First-principles data

interstitial Sc atom in a-SiC:H with 42% H, charge state 0, averaged over the lowest-energy site in each cell by r2SCAN+rVV10 on r2SCAN geometries (remark: not checked against measurements; the glass is a bond-switching model; charge or spin leaves the guest in some cells) → heat of solution relative to bulk Sc 0.07 eV, insertion energy relative to an isolated Sc atom -4.12 eV
Mo$_3$Si [Pm-3n], one P atom captured by the Mo monovacancy, P adjacent to 6 Mo and 3 Si, including the cost of creating the Mo vacancy, relative to gas-phase P2 and pure molybdenum by PBEsol on rescaled r2SCAN geometries (remark: not checked against measurements) → solution energy without ZPE correction -0.04 eV, ZPE-corrected solution energy (ZPE from r2SCAN) -0.01 eV
MoP [P-6m2], Fe interstitial (Fe$_\text{i}$) by RPBE on r2SCAN geometries (remark: not checked against measurements) → heat of solution of Fe from bulk iron 3.10 eV
IrSi [Pnma], interstitial Zn by optB86b-vdW on r2SCAN geometries (remark: not checked against measurements) → heat of solution of Zn from bulk zinc 2.06 eV
ordinary-density a-SiO$_2$ from a bond-switching model, with one extra W atom, charge state 0, averaged over the lowest-energy site in each cell by PBEsol on r2SCAN geometries (remark: not checked against measurements; the glass is a bond-switching model; this method may prefer other sites) → heat of solution relative to bulk W 5.69 eV, insertion energy relative to an isolated W atom -3.45 eV
V2N [P-31m], Ge on N's site, the lowest of the inequivalent sites by optB86b-vdW on r2SCAN geometries (remark: not checked against measurements) → dissolution energy of Ge with bulk Ge and N$_2$ as reference states 6.44 eV
amorphous Zr2Al2O7, one Ne atom, at one cell's lowest site, centred 2.26 Å from the nearest atom of the undisturbed glass, closest contact Ne to O 2.45 Å by r2SCAN on r2SCAN+rVV10 geometries (remark: not checked against measurements; a learned potential made the glass) → incorporation energy E$_{inc}$ (free-gas reference, negative means bound) 0.43 eV
added Rh atom in a-Ta$_3$N$_5$, defect charge -1, E$_F$ at mid-gap, mean over cells (lowest-energy site in each) by HSE06 on r2SCAN geometries (remark: not checked against measurements; a learned potential made the glass; charge or spin leaves the guest in some cells) → insertion energy relative to an isolated Rh atom -3.73 eV
NiSi2 [Fm-3m], Be on Si's site by PBEsol on r2SCAN geometries (remark: not checked against measurements) → heat of solution of beryllium (references: bulk Be and bulk Si) -0.42 eV
an extra Pt atom in amorphous W4N, relaxed from the largest voids, mean over sites by RPBE on r2SCAN geometries (remark: not checked against measurements; a learned potential made the glass; the glass settled further at some sites) → heat of solution relative to bulk Pt -0.65 eV
Al$_3$Ru$_2$ [I4/mmm], Sb-on-Ru substitution (SbRu), chemical-potential range limited by precipitation of the pure elements or by vacancies forming spontaneously, without other compounds as competing phases by r²SCAN (remark: not checked against measurements) → defect formation energy of dissolved Sb, Ru-rich chemical potentials, bulk Sb reference 3.35 eV, defect formation energy of dissolved Sb, Al-rich chemical potentials, bulk Sb reference 1.43 eV
Al$_3$Nb [I4/mmm], one Cl atom captured by the Al monovacancy, lowest-energy Al site, Cl coordinated by 4 Nb and 8 Al, vacancy formation energy included, Cl from HCl releasing H$_2$, Al referenced to the pure element by r2SCAN+rVV10 on rescaled r2SCAN geometries (remark: not checked against measurements) → solution energy without ZPE correction 3.86 eV, ZPE-corrected solution energy (ZPE from r2SCAN) 3.84 eV
Ni$_2$Si [Pnma], Zn interstitial (Zn$_\text{i}$) by PBEsol on r2SCAN geometries (remark: not checked against measurements; it pushes an atom of Si off its site) → heat of solution of Zn from bulk zinc 3.81 eV
TiB$_2$ [P6/mmm], Fe-on-Ti substitution (FeTi) by r²SCAN (remark: not checked against measurements; may not be converged with the cell's size) → heat of solution of iron (references: bulk Fe and bulk Ti) 3.74 eV
MoN [Pnma], one C atom captured by the N monovacancy, C coordinated by 6 Mo, vacancy formation energy included, referenced to diamond and elemental N by r²SCAN (remark: not checked against measurements; the defect's cell may have distorted, which slightly raises its energy) → solution energy without ZPE correction 0.97 eV
Ta$_2$N [P-31m], W interstitial (W$_\text{i}$) by r²SCAN (remark: not checked against measurements) → heat of solution of W from bulk tungsten 7.93 eV
AlRu [Pm-3m], one I atom captured by the Al monovacancy, I coordinated by 8 Ru and 6 Al, vacancy formation energy included, I referenced to I2 gas and removed Al to elemental Al by PBEsol on rescaled r2SCAN geometries (remark: not checked against measurements) → solution energy without ZPE correction 2.75 eV, ZPE-corrected solution energy (ZPE from r2SCAN) 2.78 eV
an extra Re atom in amorphous Ti47N33O20, relaxed from the largest voids, mean over sites by PBEsol on r2SCAN geometries (remark: not checked against measurements; a learned potential made the glass) → heat of solution relative to bulk Re 1.80 eV
Al$_3$Ti [I4/mmm], Y-on-Al substitution (YAl), lowest-energy inequivalent site, rich limits bounded by the elemental phases or spontaneous vacancy formation, competing compounds not considered by optB86b-vdW on r2SCAN geometries (remark: not checked against measurements) → defect formation energy of dissolved Y, Ti-rich chemical potentials, bulk Y reference 0.70 eV, defect formation energy of dissolved Y, Al-rich chemical potentials, bulk Y reference 1.24 eV
added Rh atom in a-ZrSiO$_4$, charge state 0, averaged over the lowest-energy site in each cell by r2SCAN+rVV10 on r2SCAN geometries (remark: not checked against measurements; a learned potential made the glass) → heat of solution relative to bulk Rh 2.39 eV, insertion energy relative to an isolated Rh atom -3.39 eV
added Ni atom in a-Y$_2$Si$_2$O$_7$, defect charge +2, E$_F$ at mid-gap, mean over cells (lowest-energy site in each) by HSE06 on r2SCAN geometries (remark: not checked against measurements; a learned potential made the glass) → insertion energy relative to an isolated Ni atom -3.08 eV
added Au atom in a-Si$_3$N$_4$, defect charge +3, E$_F$ at mid-gap, mean over cells (lowest-energy site in each) by DD-PBE0 on r2SCAN geometries (remark: not checked against measurements; a learned potential made the glass; charge or spin leaves the guest in some cells; the guest binds to a flaw of the glass in some cells) → insertion energy relative to an isolated Au atom 3.31 eV
NiSi [Pnma], Cr-on-Ni substitution (CrNi), chemical-potential range limited by precipitation of the pure elements or by vacancies forming spontaneously, without other compounds as competing phases by optB86b-vdW on r2SCAN geometries (remark: not checked against measurements) → defect formation energy of dissolved Cr, Ni-rich chemical potentials, bulk Cr reference 1.18 eV, defect formation energy of dissolved Cr, Si-rich chemical potentials, bulk Cr reference 0.20 eV
NbC [Fm-3m], one N atom captured by the C monovacancy, N uptake from NH$_3$ with H$_2$ evolution, at a site bordered by 6 Nb, counting the cost of creating the vacancy by moving one C to its elemental phase by PBEsol on rescaled r2SCAN geometries (remark: not checked against measurements; the defect's cell may have distorted, which slightly raises its energy) → solution energy without ZPE correction 0.15 eV, ZPE-corrected solution energy (ZPE from r2SCAN) -0.29 eV
Al$_3$Ni$_2$ [P-3m1], one P atom captured by the Al monovacancy, symmetry-distinct Al site of lowest energy, 5 P–Ni and 6 P–Al contacts, vacancy creation included, P2 gas and elemental Al as reservoirs by PBEsol on rescaled r2SCAN geometries (remark: not checked against measurements) → solution energy without ZPE correction -0.84 eV, ZPE-corrected solution energy (ZPE from r2SCAN) -0.82 eV
Ta$_4$N$_3$ [I4/mmm], Ti interstitial (Ti$_\text{i}$), rock-salt (B1) derivative with ordered vacancies by optB86b-vdW on r2SCAN geometries (remark: not checked against measurements) → heat of solution of Ti from bulk titanium 6.49 eV
a-CaMgSi$_2$O$_6$, one H2O molecule, most stable site in a single supercell, center 0.99 Å from the nearest unperturbed host atom, shortest guest–host distance d(H–O) = 1.41 Å by PBE0-D3(BJ) on r2SCAN+rVV10 geometries (remark: not checked against measurements; a learned potential made the glass; bonds of the glass change; for the intact gas, which may also react with the glass) → incorporation energy E$_{inc}$ (free-gas reference, negative means bound) -1.18 eV
AlNi [Pm-3m], Os-on-Al substitution (OsAl), chemical-potential range limited by precipitation of the pure elements or by vacancies forming spontaneously, without other compounds as competing phases by RPBE on r2SCAN geometries (remark: not checked against measurements) → defect formation energy of dissolved Os, Ni-rich chemical potentials, bulk Os reference 1.18 eV, defect formation energy of dissolved Os, Al-rich chemical potentials, bulk Os reference 2.22 eV
MoSi$_2$ [I4/mmm], F interstitial (F$_\text{i}$), minimum-energy position, for HF decomposing to dissolved F and free H$_2$ by r2SCAN+rVV10 on rescaled r2SCAN geometries (remark: not checked against measurements) → solution energy without ZPE correction 5.14 eV, ZPE-corrected solution energy (ZPE from r2SCAN) 5.10 eV
AlTi$_2$N [P6$_3$/mmc], one C atom captured by the Al monovacancy, C surrounded by 3 Ti and 2 Al, including the cost of creating the vacancy, relative to C in diamond and pure elemental Al by PBEsol on rescaled r2SCAN geometries (remark: not checked against measurements; a site further from the vacancy may bind it more) → solution energy without ZPE correction 3.84 eV
ZrN [Fm-3m], interstitial S, most stable site, S takes a site of N and pushes that atom out, S next to 6 Zr, host N displaced off the lattice sites, S taken from H2S with release of H2 by r2SCAN+rVV10 on rescaled r2SCAN geometries (remark: not checked against measurements; the lowest interstitial has a host atom off its site, which may take a high barrier to reach; in the undisturbed crystal it would dissolve less, bind to vacancies much more strongly and perhaps move faster; the small cell strains the interstitial, raising its energy) → solution energy without ZPE correction 5.14 eV, ZPE-corrected solution energy (ZPE from r2SCAN) 5.08 eV
an extra Rh atom in amorphous Al3O3N, charge +1, Fermi level at mid-gap, mean over cells' lowest sites by HSE06 on r2SCAN geometries (remark: not checked against measurements; a learned potential made the glass) → insertion energy relative to an isolated Rh atom -2.36 eV